Computed values

| compound | case | functional | remark | core-level O 1s binding-energy shift (relative to the mean line inside the orthorhombic Hf0.5Zr0.5O2 without the defect) [eV] | initial-state part of the O 1s shift (relative to the mean line inside the orthorhombic Hf0.5Zr0.5O2 without the defect) [eV] |
|---|---|---|---|---|---|
| Hf0.5Zr0.5O2 (orthorhombic, (100) orientation) on SiO2 (amorphous) | O atom (bonded to 1 Zr at 1.89 Å and 1 Hf at 1.94 Å with an angle of 124°; 5.1 Å from the defect's centre; 0.1 Å into the orthorhombic Hf0.5Zr0.5O2 from the interface) at an O vacancy (charge 0; 0.7 Å into the amorphous SiO2 from the interface) in a stack | PBEsol ΔSCF on HSE06 geometries | atoms' shifts narrowly missed their lab check; one small model of the interface; the alloy is an ordered stand-in; atoms move off their sites; not converged with the cell's size | -0.90 | -0.96 |